Task: estimate the DFT-r2SCAN result for Cu substituting for Al at the Σ5 (210)[001] symmetric tilt grain boundary in L12 Al3Sc (substituting for Al 1.3 Å from the boundary plane, one solute atom per 1.12 nm²) (remark: not checked against measurements).
Answer: solute segregation energy, referenced to a substitutional site in bulk Al<sub>3</sub>Sc (negative values favour segregation) -0.54 eV